* intermetallic BaInSn (P3m1, no. 156), 119Sn Mössbauer spectrum: r2SCAN isomer shift against CaSnO3 or SnO2 (Sn) 2.02 mm/s, quadrupole splitting (Sn) 0.21 mm/s, field gradient Vzz (Sn) -2.50 ×10²¹ V/m², field gradient's asymmetry (Sn) 0.00
* Sr4PdSn (C2/c), 119Sn Mössbauer spectrum: r2SCAN isomer shift against CaSnO3 or SnO2 (Sn) 1.94 mm/s, quadrupole splitting (Sn) -0.85 mm/s, field gradient Vzz (Sn) 10.2 ×10²¹ V/m², field gradient's asymmetry (Sn) 0.10
* intermetallic Ni8Sn (I4/mmm, no. 139), 119Sn Mössbauer spectrum: r2SCAN isomer shift against CaSnO3 or SnO2 (Sn) 1.31 mm/s, quadrupole splitting (Sn) -0.06 mm/s, field gradient Vzz (Sn) 0.70 ×10²¹ V/m², field gradient's asymmetry (Sn) 0.00
* intermetallic In15SnBi4 (P4/mmm, no. 123), 119Sn Mössbauer spectrum: r2SCAN+rVV10 isomer shift against CaSnO3 or SnO2 (Sn) 2.78 mm/s, quadrupole splitting (Sn) 0.25 mm/s, field gradient Vzz (Sn) -3.07 ×10²¹ V/m², field gradient's asymmetry (Sn) 0.00
* PbSnAt4 (P2/m, no. 10), 119Sn Mössbauer spectrum: r2SCAN+rVV10 isomer shift against CaSnO3 or SnO2 (Sn) 3.92 mm/s, quadrupole splitting (Sn) 0.01 mm/s, field gradient Vzz (Sn) -0.143 ×10²¹ V/m², field gradient's asymmetry (Sn) 0.62
* intermetallic CaPdAgSn (F-43m, no. 216), 119Sn Mössbauer spectrum: r2SCAN isomer shift against CaSnO3 or SnO2 (Sn) 1.76 mm/s, quadrupole splitting (Sn) 0.00 mm/s
* Sc2FeSnSi (scandium iron tin silicide) (C2/m, no. 12), 119Sn Mössbauer spectrum: r2SCAN isomer shift against CaSnO3 or SnO2 (Sn) 1.80 mm/s, quadrupole splitting (Sn) -1.24 mm/s, field gradient Vzz (Sn) 14.9 ×10²¹ V/m², field gradient's asymmetry (Sn) 0.17
* intermetallic Sr2InSn (P21/m, no. 11), 119Sn Mössbauer spectrum: r2SCAN isomer shift against CaSnO3 or SnO2 (Sn) 1.93 mm/s, quadrupole splitting (Sn) -0.36 mm/s, field gradient Vzz (Sn) 4.24 ×10²¹ V/m², field gradient's asymmetry (Sn) 0.39
* intermetallic Pd2Sn (Pnma, no. 62), 119Sn Mössbauer spectrum: r2SCAN isomer shift against CaSnO3 or SnO2 (Sn) 1.54 mm/s, quadrupole splitting (Sn) -0.84 mm/s, field gradient Vzz (Sn) 10.0 ×10²¹ V/m², field gradient's asymmetry (Sn) 0.24
* Tl2BeSnTe4 (I-42m), 119Sn Mössbauer spectrum: r2SCAN+rVV10 isomer shift against CaSnO3 or SnO2 (Sn) 1.90 mm/s, quadrupole splitting (Sn) 0.10 mm/s, field gradient Vzz (Sn) -1.19 ×10²¹ V/m², field gradient's asymmetry (Sn) 0.00
* Rb3Cr2SnBr9 (P-3m1), 119Sn Mössbauer spectrum: r2SCAN+rVV10 isomer shift against CaSnO3 or SnO2 (Sn) 3.98 mm/s, quadrupole splitting (Sn) 0.11 mm/s, field gradient Vzz (Sn) -1.27 ×10²¹ V/m², field gradient's asymmetry (Sn) 0.00
* intermetallic ZrTa2Sn (Cmcm, no. 63), 119Sn Mössbauer spectrum: r2SCAN isomer shift against CaSnO3 or SnO2 (Sn) 1.63 mm/s, quadrupole splitting (Sn) -0.24 mm/s, field gradient Vzz (Sn) 2.56 ×10²¹ V/m², field gradient's asymmetry (Sn) 0.87
* intermetallic Y3NiIn3Sn2 (P-62m, no. 189), 119Sn Mössbauer spectrum: r2SCAN isomer shift against CaSnO3 or SnO2 (Sn) 1.84 mm/s, quadrupole splitting (Sn) 1.30 mm/s, field gradient Vzz (Sn) -15.7 ×10²¹ V/m², field gradient's asymmetry (Sn) 0.01
* intermetallic Sr3Ag2Sn (Cmmm, no. 65), 119Sn Mössbauer spectrum: r2SCAN isomer shift against CaSnO3 or SnO2 (Sn) 2.11 mm/s, quadrupole splitting (Sn) -1.00 mm/s, field gradient Vzz (Sn) 12.1 ×10²¹ V/m², field gradient's asymmetry (Sn) 0.05
* CdSn2F6·6H2O (P-1, no. 2), 119Sn Mössbauer spectrum: r2SCAN+rVV10 isomer shift against CaSnO3 or SnO2 (Sn) 3.33 mm/s, quadrupole splitting (Sn) 2.14 mm/s, field gradient Vzz (Sn) -25.8 ×10²¹ V/m², field gradient's asymmetry (Sn) 0.10
* K2TiSnCl8 (potassium titanium tin chloride) (P2/m, no. 10), 119Sn Mössbauer spectrum: r2SCAN+rVV10 isomer shift against CaSnO3 or SnO2 (Sn) 4.03 mm/s, quadrupole splitting (Sn) 1.29 mm/s, field gradient Vzz (Sn) -15.0 ×10²¹ V/m², field gradient's asymmetry (Sn) 0.47